| Formula | Space group | Theory | Remark | ΔE_mix vs. Fm-3m Al and Fm-3m Ga [meV atom⁻¹] |
|---|---|---|---|---|
| ordered Al0.5Ga0.5 | P4/mmm | PBEsol | doubtful: the cell and its end members may not have kept one structure | 20.37 |